formula & case & method & remark & result \\
\hline
Rh in place of one Si atom in the top plane of the Si-terminated tetragonal MoSi2(112) surface & Rh relaxes off the site & r2SCAN+rVV10 on rescaled rev-vdW-DF2 geometries & the same calculation in rev-vdW-DF2 missed its lab check on pure metals & energy to replace one silicon atom with rhodium using the elemental solids as reservoirs 0.80 eV; seg. energy (ref. like site at depth 4.4 Å, negative favors this site) -1.80 eV \\
single C dopant replacing a host atom 1.4 Å under the Mo(100) surface & C does not stay on-site when relaxed & rev-vdW-DF2 & this method missed its lab check on pure metals; metastable, as a structure with a displaced host atom lies lower & substitutional defect formation energy (μ_C from gaseous CH4 minus 2 H2, μ_Mo from bulk solid Mo) 2.01 eV; seg. energy (ref. like site at depth 4.6 Å, negative favors this site) -1.60 eV \\
Nb-doped Ir(111) (one substitutional Nb in the topmost layer) & - & BEEF-vdW on rescaled rev-vdW-DF2 geometries & the same calculation in rev-vdW-DF2 missed its lab check on pure metals & energy to replace one iridium atom with niobium using the elemental solids as reservoirs -1.76 eV; seg. energy (ref. like site at depth 4.4 Å, negative favors this site) 0.27 eV \\
Pt_Rh in RhAl(110) (Al/Rh-terminated, site depth 0.2 Å) & - & rev-vdW-DF2 & this method missed its lab check on pure metals & energy to replace one rhodium atom with platinum using the elemental solids as reservoirs -0.46 eV; seg. energy (ref. like site at depth 4.3 Å, negative favors this site) -0.74 eV \\
W in place of one Co atom 0.7 Å below the Si-terminated CoSi2(111) surface & - & r2SCAN+rVV10 on rescaled rev-vdW-DF2 geometries & the same calculation in rev-vdW-DF2 missed its lab check on pure metals; the thin clean slab is slightly more stable with its upper planes slid & W-on-Co substitutional formation energy E_form with chemical potentials from the elemental solids (Co ferromagnetic) 2.03 eV; seg. energy (ref. like site at depth 3.8 Å, negative favors this site) -0.43 eV \\
Al3Sc(111) slab with one I atom substituted at the Al site 4.9 Å below its Al/Sc-terminated surface & - & rev-vdW-DF2 & this method missed its lab check on pure metals & ΔE for host + HI(g) → host with I replacing one Al + ½ H2(g) + Al(s) 1.87 eV \\
CoSi(100) slab with one Mg atom substituted at the Co site 0.1 Å below its Co/Si-terminated surface & Mg does not stay on-site when relaxed & r2SCAN+rVV10 on rescaled rev-vdW-DF2 geometries & the same calculation in rev-vdW-DF2 missed its lab check on pure metals; the slab may have a lower magnetic state; the clean slab may be magnetic & Mg-on-Co substitutional formation energy E_form with chemical potentials from the elemental solids (Co ferromagnetic) 0.07 eV \\
O-doped Ru(10-10) (one substitutional O in the topmost layer) & O does not stay on-site when relaxed & RPBE on rescaled rev-vdW-DF2 geometries & the same calculation in rev-vdW-DF2 missed its lab check on pure metals; metastable, as the impurity lies lower away from the site & O-for-Ru substitutional energy with μ(O) = E(H2O, gas) − E(H2, gas) and μ(Ru) = E(solid Ru) per atom 0.96 eV; seg. energy (ref. like site at depth 4.6 Å, negative favors this site) -3.04 eV \\
substitutional F on one Si site 4.4 Å below the Si-terminated C54-TiSi2(111) surface & lattice constants ordered a < b < c & rev-vdW-DF2 & this method missed its lab check on pure metals; the clean surface is partly reconstructed & ΔE for host + HF(g) → host with F replacing one Si + ½ H2(g) + Si(s) 1.88 eV \\
Sb in place of one Ni atom 0.3 Å below the Ni/Si-terminated NiSi(111) surface & axes b < a < c, Sb relaxes off the site & r2SCAN+rVV10 on rescaled rev-vdW-DF2 geometries & the same calculation in rev-vdW-DF2 missed its lab check on pure metals & substitution energy of Sb for Ni (Sb referenced to gas-phase SbH3 minus 3/2 H2, Ni to ferromagnetic bulk Ni) -0.90 eV \\
substitutional Ge on the Rh site 3.3 Å below the Si-terminated (011) surface of MnP-type RhSi & axes chosen so that b < a < c & RPBE on rescaled rev-vdW-DF2 geometries & the same calculation in rev-vdW-DF2 missed its lab check on pure metals; a whole plane shifted sideways, so it may depend on the slab's size; metastable, as a structure with a displaced host atom lies lower & energy to replace one rhodium atom with germanium using the elemental solids as reservoirs 2.75 eV \\
B in place of one Rh atom 1.2 Å below the Rh(110) surface & B relaxes off the site & BEEF-vdW on rescaled rev-vdW-DF2 geometries & the same calculation in rev-vdW-DF2 missed its lab check on pure metals & reaction energy of B-for-Rh substitution by BH3 gas, with 3/2 H2(g) and solid Rh as by-products -0.73 eV; seg. energy (ref. like site at depth 5.2 Å, negative favors this site) -0.78 eV \\
single O dopant replacing a host atom 1.2 Å under the Cu(110) surface & O does not stay on-site when relaxed & RPBE on rescaled rev-vdW-DF2 geometries & the same calculation in rev-vdW-DF2 missed its lab check on pure metals; metastable, as a structure with a displaced host atom lies lower & O-for-Cu substitutional energy with μ(O) = E(H2O, gas) − E(H2, gas) and μ(Cu) = E(solid Cu) per atom 1.39 eV; seg. energy (ref. like site at depth 3.7 Å, negative favors this site) -1.49 eV \\
substitutional Ga at the Al site 5.5 Å below the Al-terminated γ-TiAl(110) surface & (hkl) based on the 4-atom cell & r2SCAN+rVV10 on rescaled rev-vdW-DF2 geometries & the same calculation in rev-vdW-DF2 missed its lab check on pure metals; the slab may have a lower magnetic state & reaction energy of Ga-for-Al substitution by GaH3 gas, with 3/2 H2(g) and solid Al as by-products -1.75 eV \\
Si-terminated IrSi(011) with one Ir atom 0.8 Å below the surface replaced by P & axis convention b < a < c, P relaxes away from the substitutional site & r2SCAN+rVV10 on rescaled rev-vdW-DF2 geometries & the same calculation in rev-vdW-DF2 missed its lab check on pure metals; metastable, as the impurity lies lower away from the site & reaction energy of P-for-Ir substitution by PH3 gas, with 3/2 H2(g) and solid Ir as by-products 1.06 eV \\